tetragonal PrCuGa3 (I4mm) by r2SCAN+rVV10 → formation energy -0.60 eV/atom
monoclinic AuSi7O16 (C2) by r²SCAN → crystal density 3.09 g cm⁻³, signed distance to the hull of all other phases (positive above) 99 meV per atom, atomization energy per atom 5.96 eV/atom
trigonal ZnGaPS (P3m1) by DD-r2SCANH with spin-orbit coupling → theoretical electronic band gap 2.30 eV
CdZnSn2As4 (I-4), (100) surface by r²SCAN → surface energy 0.79 J/m^2
orthorhombic Ho5Os2Te2 (Cmce) by r²SCAN → crystal density 10.47 g cm⁻³, signed distance to the hull of all other phases (positive above) 5 meV per atom, electronic DOS g(EF) 0.38 per eV per atom
orthorhombic Sr3Ni4As4 (Immm) by r²SCAN → total magnetic moment per atom 0.00 μ_B/atom
cubic Sc11Ir4 (Fm-3m) by r²SCAN → crystal density 7.05 g cm⁻³, signed distance to the hull of all other phases (positive above) -47 meV per atom, atomization energy per atom 5.60 eV/atom, electronic DOS g(EF) 0.85 per eV per atom
Hf2Ti3Si4 (P41212) by r²SCAN → formation energy -0.91 eV/atom